DFT results

Within r2SCAN+rVV10, diffusion of the Si vacancy in bulk CoSi2 (remark: the same calculation in r2SCAN missed its lab check) is found to have an energy barrier for migration of 1.93 eV. A freestanding 0.66 nm (100) film of tetragonal tantalum monophosphide (I4₁md, No. 109) (4 atomic layers) was studied in RPBE on rescaled r2SCAN geometries (remark: this method missed its lab check on elements' work functions), where its work function equals 4.70 eV.